With r2SCAN on r2SCAN+rVV10 geometries, we obtain for a surface Zn atom (bonded to 3 S, and to S of the adsorbate; 0.2 Å below the adsorbate-free surface's top heavy atom) beside intact adsorbed EtSH on bare zinc-blende ZnS(110) (adsorbate coverage of 0.82 per nm²) a Bader charge of Zn (ground state) of 0.93 e and a Bader charge of Zn (with the core hole, counting its charge) of 1.41 e.